Calculated properties

Si dangling bond backed by two O and one Si near the SiO2/Si(110) interface, 1.4 Å into the amorphous SiO2 from interface 1, total charge 0, reaction: Si-F + H2O → Si-OH + HF; HSE06 (remark: one path at one site in one model; a route with other bond changes is lower; not checked against measurements); forward barrier: 1.85 eV
a-HfO2/a-SiO2 interface with a nearby oxygen vacancy, 1.4 Å into the amorphous SiO2 from interface 2, total charge +1, reaction: H in the O vacancy → the vacancy + H on a nearby anion; HISS (remark: one path at one site in one model; an end point may not be fully relaxed; may include a change elsewhere in the stack; more than one step, with one saddle converged; the reactants have a lower arrangement; not checked against measurements); forward barrier: 3.46 eV
O vacancy near the interface of an amorphous Al2O3 layer on a MoS2 monolayer, 6.2 Å into the amorphous Al2O3 from interface 1, total charge +1, reaction: H in the O vacancy → the vacancy + H on a nearby anion; HSE06+D3(BJ) (remark: one path at one site in one model; may include a change elsewhere in the stack; not checked against measurements); forward barrier: 3.06 eV; reverse barrier: 0.85 eV; reaction energy (final less initial state): 2.21 eV
near-interface N vacancy in Al2SiO5/GaN(0001), 4.1 Å into the GaN from interface 1, the Ga face, (0001), of GaN against Al2SiO5, total charge +1, reaction: the N vacancy + H2 → 2 H on its cations; HSE06 (remark: one path at one site in one model; the H2 is bound to the site; the climb out of an intermediate well exceeds this barrier; more than one step, with one saddle converged; not checked against measurements); forward barrier: 0.06 eV
normal Si-Si bond near the SiO2/Si0.25Ge0.75(001) interface (relaxed Si0.25Ge0.75), 0.7 Å into the Si0.25Ge0.75 from interface 2, total charge 0, reaction: Si-Si + NH3 → Si-NH2 + H-Si; HISS (remark: one path at one site in one model; an end point may not be fully relaxed; more than one step, with one saddle converged; the path dips below its start; not checked against measurements); forward barrier: 2.12 eV
V_O near the interfaces of SiO2 on the two polar faces of 4H-SiC, 3.5 Å into the amorphous SiO2 from interface 1, the Si face, (0001), of 4H-SiC against SiO2, total charge 0, reaction: Si-Si + a free H atom → Si• + H-Si, or a bridge of H; r²SCAN (remark: one path at one site in one model; the start is hardly a minimum; the reactants have a lower arrangement; not checked against measurements); forward barrier: 0.01 eV
threefold-coordinated Ge atom with one dangling bond and three Ge neighbours, near the interface between GeO2 and Ge(110), 0.8 Å into the Ge from interface 2, total charge 0, reaction: Ge• + H2 → Ge-H + H; LC-ωPBE (remark: one path at one site in one model; the released atom ends up bonded, not free; not checked against measurements); forward barrier: 1.17 eV; reverse barrier: 0.97 eV; reaction energy (final less initial state): 0.20 eV
normal Si-Si bond near the SiO2/Si0.5Ge0.5(001) interface (relaxed Si0.5Ge0.5), 0.7 Å into the Si0.5Ge0.5 from interface 2, total charge 0, reaction: Si-Si + H2O → Si-OH + H-Si; r²SCAN (remark: one path at one site in one model; not checked against measurements); forward barrier: 1.75 eV; reverse barrier: 1.55 eV; reaction energy (final less initial state): 0.20 eV